formula, space group, theory, remark, result
Cu3CoO6, Cmmm, r2SCAN+U, -, magnetisation 0.14 T; spin polarisation at Fermi level 25 %
orthorhombic Ag3F8Si, No. 21, DFT (r2SCAN), elastically unstable, elastic constant (C44) 1.9 GPa; elastic constant (C55) 7.3 GPa; elastic constant (C66) -3.0 GPa
ZnAu2F12, C2/c, DFT (r2SCAN), -, hole mass (at 9° from the normal to the bc plane) 5.3 m_e; hole mass (at 9° from c) 10 m_e; hole mass (along b) 26 m_e
tetragonal IrNiSb, No. 129, DFT (r2SCAN), -, absorption of a small sphere in water (400 to 700 nm) 15 μm²/μm³; absorption of a small sphere in water (700 to 1350 nm) 4.4 μm²/μm³
tetragonal Al2MnPdPt2Ti2, No. 115, DFT (r2SCAN), -, "electrons per atom (filled shells, Ti 3d) 2.8; band centre from the Fermi level (filled shells, Ti 3d) -2.52 eV; electrons per atom (filled shells, Mn 3d) 5.8; band centre from the Fermi level (filled shells, Mn 3d) -2.32 eV; electrons per atom (filled shells, Pd 4d) 9.3; band centre from the Fermi level (filled shells, Pd 4d) -3.86 eV"
trigonal LaNi2P2Sr, No. 164, DFT (r2SCAN), -, interband ε2 (0.5 eV) 32; interband ε2 (0.75 eV) 26; interband ε2 (1 eV) 17; interband ε2 (1.25 eV) 7.5; interband ε2 (1.5 eV) 7.9; interband ε2 (2 eV) 13
spinel Ni2CoO4, Fd-3m, r2SCAN+U, -, formation energy -1.1 eV per atom
Cu2AgZn8, C2/m, DFT (r2SCAN), -, unscreened plasma energy of free electrons 8.61 eV; least unscreened plasma energy over polarisations 7.84 eV; lowest plasmon 11.86 eV; plasmonic quality −ε1/ε2 at 633 nm 0.99; sunlight absorbed by an opaque piece 21 %; daylight through a 10 nm film 17 %
monoclinic Ag2Br6Cs2Sr, No. 12, r2SCAN with spin–orbit coupling, -, valence spin splitting 0.00 meV; valence spin splitting coefficient α 0.00 eV Å; conduction spin splitting 0.00 meV; conduction spin splitting coefficient α 0.00 eV Å
NaCu2VSe4, P-42m, r2SCAN with spin–orbit coupling, -, r2SCAN gap with the coupling 0.90 eV
monoclinic C10H14GeN6O4, No. 15, hybrid DFT (HSE06), -, calculated band gap 4.0 eV
orthorhombic CaHf2N4Ti, No. 74, DFT (r2SCAN), -, plasma frequency 4.06 eV; rms Fermi velocity 5.08 ×10⁵ m/s; resistivity times mean free path 16.2 ×10⁻¹⁶ Ω m²; lowest plasma frequency 3.73 eV; highest plasma frequency 4.54 eV; resistivity times mean free path along best axis 13.5 ×10⁻¹⁶ Ω m²
orthorhombic ordered Zr2.5Ti2.5Ge3, No. 38, DFT (r2SCAN), -, mean interband ε2 from 800 to 2500 nm 28
triclinic Ag3C2O6, No. 2, r2SCAN+rVV10, -, elastic constant (C44) 23.5 GPa; elastic constant (C55) 8.5 GPa; elastic constant (C66) 16.3 GPa; elastic constant (C14) 6.1 GPa; elastic constant (C15) 0.4 GPa; elastic constant (C16) 5.3 GPa
trigonal CeLi6N6U2, No. 147, DFT (r2SCAN), -, nearest neighbours (Li–N) 2.05 Å; nearest neighbours (U–N) 2.32 Å; nearest neighbours (Ce–N) 2.52 Å
tetragonal Cu2NiZn5, No. 139, DFT (r2SCAN), -, interband ε2 (0.5 eV) 63; interband ε2 (0.75 eV) 18; interband ε2 (1 eV) 8.8; interband ε2 (1.25 eV) 7.1; interband ε2 (1.5 eV) 7.2; interband ε2 (2 eV) 15
tetragonal Au8Y, No. 139, DFT (r2SCAN), -, unscreened plasma energy of free electrons 5.28 eV; least unscreened plasma energy over polarisations 4.82 eV; lowest plasmon 10.82 eV; plasmonic quality −ε1/ε2 at 633 nm 1.4; sunlight absorbed by an opaque piece 29 %; daylight through a 10 nm film 45 %
rhombohedral Li7NpS6, No. 146, DFT (r2SCAN), -, mean Bader basin volume (Li) 3.7 Å³; mean Bader basin volume (Np) 17.9 Å³; mean Bader basin volume (S) 35.8 Å³
orthorhombic CrGeNb, No. 62, DFT (r2SCAN), -, largest spin moment within a sphere 2.70 μB; best other order less best altermagnet -342 meV per magnetic atom
monoclinic F5ScSn, No. 15, DFT (r2SCAN), -, volume 16 Å³ per atom
Y3Ag2Al3, Cmcm, DFT (r2SCAN), -, shear modulus 42.1 GPa; Young's modulus 107 GPa; Poisson ratio 0.27; density 5.21 g/cm³; hydrostatic bulk modulus 76.7 GPa; universal anisotropy index 0.11
BaCeCuS4, P21/m, DFT (r2SCAN), -, absorption of a small sphere in water (400 to 700 nm) 19 μm²/μm³; absorption of a small sphere in water (700 to 1350 nm) 7.2 μm²/μm³
tetragonal Cu2RhZn, No. 119, DFT (r2SCAN), -, states at the Fermi level 0.35 per eV per atom
triclinic O7P4S, No. 2, hybrid DFT (HSE06), -, calculated band gap 5.2 eV